First-principles data

According to r2SCAN+U, yttrium chromite (YCrO3) (Pnma) has a mean Bader basin volume V_Bader of Y of 11.9 Å3, a mean Bader basin volume V_Bader of Cr of 7.5 Å3 and a mean Bader basin volume V_Bader of O of 11.8 Å3. According to r2SCAN+rVV10, MnN2S2 (P-1) has a mean Bader basin volume V_Bader of Mn of 8.9 Å3, a mean Bader basin volume V_Bader of N of 17.1 Å3 and a mean Bader basin volume V_Bader of S of 24.8 Å3. According to r2SCAN, TiPd4Al5 (P4/mmm) has a mean Bader basin volume V_Bader of Ti of 13.3 Å3, a mean Bader basin volume V_Bader of Pd of 21.8 Å3 and a mean Bader basin volume V_Bader of Al of 9.1 Å3. At the r2SCAN level, Ni2NbGa (P63/mmc) shows a mean Bader basin volume V_Bader of Ni of 13.2 Å3, a mean Bader basin volume V_Bader of Nb of 13.8 Å3 and a mean Bader basin volume V_Bader of Ga of 13.3 Å3. According to r2SCAN+rVV10, FeKSe3U (Cmcm) has a mean Bader basin volume V_Bader of K of 21.0 Å3, a mean Bader basin volume V_Bader of Fe of 14.2 Å3, a mean Bader basin volume V_Bader of U of 20.7 Å3 and a mean Bader basin volume V_Bader of Se of 34.0 Å3. According to r2SCAN, AlPtSSc2 (P4/nmm) has a mean Bader basin volume V_Bader of Sc of 11.0 Å3, a mean Bader basin volume V_Bader of Pt of 33.8 Å3, a mean Bader basin volume V_Bader of Al of 7.9 Å3 and a mean Bader basin volume V_Bader of S of 25.9 Å3. At the r2SCAN level, La3ZnIn (Cmcm) shows a mean Bader basin volume V_Bader of La of 29.7 Å3, a mean Bader basin volume V_Bader of Zn of 29.2 Å3 and a mean Bader basin volume V_Bader of In of 36.8 Å3. At the r2SCAN level, FeMg2Rh3 (P4/mmm) shows a mean Bader basin volume V_Bader of Mg of 5.1 Å3, a mean Bader basin volume V_Bader of Fe of 10.5 Å3 and a mean Bader basin volume V_Bader of Rh of 21.6 Å3. According to r2SCAN, LaAu3Al2 (Cmcm) has a mean Bader basin volume V_Bader of La of 23.4 Å3, a mean Bader basin volume V_Bader of Au of 28.3 Å3 and a mean Bader basin volume V_Bader of Al of 7.3 Å3. According to r2SCAN+rVV10, Ba7Br12I2 (P-6) has a mean Bader basin volume V_Bader of Ba of 27.5 Å3, a mean Bader basin volume V_Bader of I of 55.9 Å3 and a mean Bader basin volume V_Bader of Br of 36.3 Å3. According to r2SCAN+rVV10, CaLaTeSe (R3m) has a mean Bader basin volume V_Bader of Ca of 14.3 Å3, a mean Bader basin volume V_Bader of La of 24.2 Å3, a mean Bader basin volume V_Bader of Te of 43.8 Å3 and a mean Bader basin volume V_Bader of Se of 36.4 Å3. According to r2SCAN, AlPdPt2 (P4/mbm) has a mean Bader basin volume V_Bader of Pt of 18.7 Å3, a mean Bader basin volume V_Bader of Pd of 16.7 Å3 and a mean Bader basin volume V_Bader of Al of 5.2 Å3. According to r2SCAN, LiPtTh (P4/nmm) has a mean Bader basin volume V_Bader of Li of 3.9 Å3, a mean Bader basin volume V_Bader of Th of 24.5 Å3 and a mean Bader basin volume V_Bader of Pt of 37.4 Å3. At the r2SCAN level, MoNb6Rh (Pm-3) shows a mean Bader basin volume V_Bader of Nb of 16.1 Å3, a mean Bader basin volume V_Bader of Mo of 20.6 Å3 and a mean Bader basin volume V_Bader of Rh of 21.8 Å3. According to r2SCAN, CsCoHfS3 (P21/m) has a mean Bader basin volume V_Bader of Cs of 35.5 Å3, a mean Bader basin volume V_Bader of Co of 12.6 Å3, a mean Bader basin volume V_Bader of Hf of 12.3 Å3 and a mean Bader basin volume V_Bader of S of 28.0 Å3. According to r2SCAN, CFe2GaSc (Cmcm) has a mean Bader basin volume V_Bader of Sc of 10.4 Å3, a mean Bader basin volume V_Bader of Fe of 12.8 Å3, a mean Bader basin volume V_Bader of Ga of 15.9 Å3 and a mean Bader basin volume V_Bader of C of 13.7 Å3. At the r2SCAN level, Ta5Mn6Al (Immm) shows a mean Bader basin volume V_Bader of Ta of 14.4 Å3, a mean Bader basin volume V_Bader of Mn of 14.2 Å3 and a mean Bader basin volume V_Bader of Al of 8.7 Å3. At the r2SCAN level, AuGa12Zn6 (R-3) shows a mean Bader basin volume V_Bader of Au of 24.9 Å3, a mean Bader basin volume V_Bader of Zn of 15.8 Å3 and a mean Bader basin volume V_Bader of Ga of 18.0 Å3. At the r2SCAN level, ordered RuSn0.5Ge0.5 (P4/mmm) shows a mean Bader basin volume V_Bader of Ru of 16.3 Å3, a mean Bader basin volume V_Bader of Sn of 15.1 Å3 and a mean Bader basin volume V_Bader of Ge of 12.7 Å3. At the r2SCAN+rVV10 level, Ag3Br2Cl6Ta (C2/m) shows a mean Bader basin volume V_Bader of Ag of 20.9 Å3, a mean Bader basin volume V_Bader of Ta of 10.9 Å3, a mean Bader basin volume V_Bader of Br of 34.4 Å3 and a mean Bader basin volume V_Bader of Cl of 27.1 Å3. At the r2SCAN level, Mg6GaGe2 (Immm) shows a mean Bader basin volume V_Bader of Mg of 7.7 Å3, a mean Bader basin volume V_Bader of Ga of 51.1 Å3 and a mean Bader basin volume V_Bader of Ge of 49.7 Å3. According to r2SCAN, FeInY4 (C2/c) has a mean Bader basin volume V_Bader of Y of 22.5 Å3, a mean Bader basin volume V_Bader of Fe of 30.0 Å3 and a mean Bader basin volume V_Bader of In of 46.7 Å3. At the r2SCAN level, CuRuY (Cmcm) shows a mean Bader basin volume V_Bader of Y of 15.3 Å3, a mean Bader basin volume V_Bader of Ru of 21.4 Å3 and a mean Bader basin volume V_Bader of Cu of 16.1 Å3. At the r2SCAN level, O7Sn2Zn3 (Cmc2_1) shows a mean Bader basin volume V_Bader of Zn of 9.7 Å3, a mean Bader basin volume V_Bader of Sn of 9.8 Å3 and a mean Bader basin volume V_Bader of O of 12.0 Å3.